Simulation summary

ZrHf3N in Pm-3m, #221 | r2SCAN+SOC | DOS near EF (about ±0.4 eV) 0.801 states/eV per atom
CuCo in R-3m, #166, (0001) face, 16.4 Å thick layer | DFT (r2SCAN) | magnetic moment per atom 0.9 μB/atom
Ta3O7F in Cmmm, #65, (010) face, 5.3 Å thick layer | hybrid DFT (HSE06) | mean NN distance 1.916 Å | film thickness measured between the outermost atomic centers 5.157 Å | minimum nearest-neighbour distance 1.874 Å
Ni2CoFe in P-3m1, #164, (10-10) face, 8.5 Å thick layer | HISS (remark: doubtful: it includes the strain energy of another functional's geometry) | surface energy σ 0.8 J m-2
Al2CuNi3Hf2 in P3m1, #156, neutral Ni self-interstitial (Ni_i), periodic cell with 32 atoms | r2SCAN+rVV10 | DOS near EF (about ±0.4 eV) 0.510 states/eV per atom
W2GeSi3 in P21/m, #11, neutral Si vacancy (VSi) (site 1 of 3), periodic cell with 24 atoms | DFT (PBEsol) | DOS near EF (about ±0.4 eV) 0.349 states/eV per atom
ZrTeS4 in C2/m, #12 | r2SCAN+D3(BJ) | reciprocal of the direction-averaged inverse hole effective mass 0.265 m_0
V3Ti3Zr2N4 in Pm, #6, B atom occupying a N lattice site (B_N) (next to 2 Ti and 4 V), 1 out of 8 | DFT-LDA | DOS near EF (about ±0.4 eV) 0.648 states/eV per atom
GaAuZr4 in P4/mcc, #124 | BEEF-vdW (remark: doubtful: it includes the strain energy of another functional's geometry) | heat of formation -0.4 eV atom⁻¹
VGe2O6 in C2/c, #15, (001) face, 10.4 Å thick layer | HSE12s | highest spin moment of any atom 1.437 μ_B
V2MnPd8 in C2/m, (100) surface, 13.2 Å film | DFT (PBEsol) (remark: doubtful) | magnetic moment per atom 0.4 μB/atom
SnKH in Ama2, #40, (100) face, 11.7 Å thick layer | hybrid DFT (HSE06) | E_vac − E_VBM 2.9 eV
In2ZnLaMg in I-4m2, #119, (100) face, 4.5 Å thick layer | HISS | work function φ 3.6 eV
AuCa2O2Br in R-3m, #166 | r2SCAN+D4 (remark: doubtful) | reciprocal of the direction-averaged inverse hole effective mass 7.265 m_0
Sn2PdLa in Cmcm, #63, (001) face, 6.9 Å thick layer | hybrid DFT (HSE06) | DOS near EF (about ±0.2 eV) 0.705 states/eV per atom
InCa3O in Pm-3m, #221, Cd atom occupying a Ca lattice site (CdCa), 1 out of 21 | hybrid DFT (HSE06) | substitution energy 0.9 eV
gamma-Nb5Si3, Sc atom occupying a Nb lattice site (ScNb) (8-fold site), 1 out of 20 | r2SCAN+rVV10 | DOS near EF (about ±0.4 eV) 0.697 states/eV per atom
Sc3SiTe2 in C2/m, #12, Zn atom occupying a Si lattice site (ZnSi), 1 out of 6 | DFT (PBEsol) | DOS near EF (about ±0.4 eV) 0.451 states/eV per atom
Cu5Ni4Co in C2/m, #12, (100) face, 18.6 Å thick layer | EAM (force field) | surface energy σ 1.9 J m-2
Zn3Hg2Se5 in Imm2, #44 | DFT-LDA (remark: doubtful: it includes the strain energy of another functional's geometry) | heat of formation -0.4 eV atom⁻¹
Al2NiO4 in I41/amd, #141, C atom occupying a Ni lattice site (CNi), 1 out of 4 | DFT (PBEsol) | DOS near EF (about ±0.4 eV) 0.292 states/eV per atom | spin polarization near the Fermi level -84.08 % | net spin magnetisation per cell 5.997 μ_B | highest spin moment of any atom 1.570 μ_B
Ru4ZrHf3 in Pmmm, #47, neutral Ru vacancy (VRu) (next to 6 Hf and 2 Zr), relative to the pure elements, supercell of 32 atoms | DFT (PBEsol) | formation energy 2.2 eV
PdPt2F9 in P321, #150 | SG4 (remark: doubtful: a missing or small moment may come from starting with too little spin, or none) | DOS near EF (about ±0.4 eV) 0.452 states/eV per atom
Ge2O3 in R-3, #148, atomically thin sheet, thickness of 2 layers | rev-vdW-DF2 (remark: doubtful: two programs disagree under rev-vdW-DF2) | electron effective mass 1.47 m_0
MoHf3C2Si2 in P3m1, #156, neutral Si vacancy (VSi) (next to 3 Hf and 3 Mo), relative to the pure elements, supercell of 32 atoms | r2SCAN+D3(BJ)+SOC (remark: doubtful: it includes the strain energy of another functional's geometry) | formation energy 2.4 eV
Al5InAs6 in C2, #5, neutral In vacancy (VIn), periodic cell with 48 atoms | DFT-LDA (remark: doubtful: the moment doesn't fit the electron count, so bands are partly filled on this k-mesh) | net spin magnetisation per cell 2.542 μ_B | highest spin moment of any atom 0.458 μ_B
WMoO6 in P-1, #2 | rev-vdW-DF2 | volume per atom 13 Å^3/atom
WTi2O6 in P-31m, (10-10) surface, 12.9 Å film | DFT (PBEsol) (remark: doubtful: the cell isn't fully relaxed) | DOS near EF (about ±0.2 eV) 0.658 states/eV per atom | spin polarization near the Fermi level -0.19 % | highest spin moment of any atom 0.339 μ_B
AlTi2C MAX phase in P63/mmc, #194, Sb atom occupying an Al lattice site (SbAl), 1 out of 8 | PET-MAD-S 1.6 (machine-learned potential) | substitution energy -0.5 eV
Sc7Cl12 in R-3, In substituting for Sc (6-fold site), 1 in 14 | HSEsol | DOS near EF (about ±0.4 eV) 0.243 states/eV per atom
Sn2GeSi in I212121, #24, P atom occupying a Sn lattice site (PSn) (next to 2 Ge and 2 Sn), 1 out of 16 | DFT (PBEsol) (remark: doubtful) | substitution energy 0.4 eV
ZnInAsSe in R3m, (11-20) surface, 8.3 Å film | hybrid DFT (HSE06) | surface energy σ 0.4 J m-2